First-principles data

Ba2SrWO6 (I4/m)
functional: PBEsol
calculated minimum direct band gap: 3.031 eV